Q: What does r2SCAN molecular dynamics give for the recoil ejection of Cl from the surface of hydroxylated monoclinic HfO2(001), with 7.6 bridging OH per nm², then modified (added HCl: 0.9 per nm²) (primary knock-on atom Cl in the topmost position, 1 Cl–Hf bond to the slab, directed along the normal toward vacuum, 1.06 nm² cell, 0 K) (remark: not checked against measurements; it probably comes clear as an ion, and the cost of making it neutral is counted; from the kinematics of one elastic head-on hit from behind, so not a sputtering threshold)?
A: The minimum He ion energy needed to transfer the threshold recoil energy is 17.0 eV, the minimum Ne ion energy needed to transfer the threshold recoil energy is 6.71 eV, the minimum Ar ion energy needed to transfer the threshold recoil energy is 6.23 eV, the minimum Kr ion energy needed to transfer the threshold recoil energy is 7.43 eV, the minimum Xe ion energy needed to transfer the threshold recoil energy is 9.27 eV and the threshold incident electron energy E$_{th}$ for knock-on ejection is 92.0 keV.

Q: What does r2SCAN molecular dynamics give for the recoil ejection of Si from the surface of Si(100)-(2×1), with one OH and one H on each dimer, and every OH on the same side of the row (kick along the outward normal to the Si atom, which has 4 Si-Si bonds to the surface and lies 3.26 Å below the highest atom, 1.18 nm² cell at 0 K) (remark: this method missed its lab check on differences between elements' cohesive energies; it probably has to squeeze past another atom; a weaker kick sends it skimming sideways, and might free it in the end; from the kinematics of one elastic head-on hit from behind, so not a sputtering threshold)?
A: The minimum He ion energy needed to transfer the threshold recoil energy is 30.9 eV, the minimum Ne ion energy needed to transfer the threshold recoil energy is 13.9 eV, the minimum Ar ion energy needed to transfer the threshold recoil energy is 13.9 eV, the minimum Kr ion energy needed to transfer the threshold recoil energy is 18.0 eV, the minimum Xe ion energy needed to transfer the threshold recoil energy is 23.3 eV and the threshold incident electron energy E$_{th}$ for knock-on ejection is 151 keV.

Task: estimate the r2SCAN molecular dynamics result for the recoil ejection of F from the surface of fluorinated α-Al$_{2}$O$_{3}$(0001), 15.3 F nm⁻² in bridging sites (θ = 50° from the outward normal, φ random over open azimuths, highest atom F with 2 F-Al surface bonds, 1.37 nm² cell, T = 0 K) (remark: not checked against measurements; from the kinematics of one elastic head-on hit from behind, so not a sputtering threshold).
Answer: minimum He ion energy needed to transfer the threshold recoil energy 22.9 eV, minimum Ne ion energy needed to transfer the threshold recoil energy 13.2 eV, minimum Ar ion energy needed to transfer the threshold recoil energy 15.1 eV, minimum Kr ion energy needed to transfer the threshold recoil energy 21.9 eV, minimum Xe ion energy needed to transfer the threshold recoil energy 29.8 eV and threshold incident electron energy E$_{th}$ for knock-on ejection 104 keV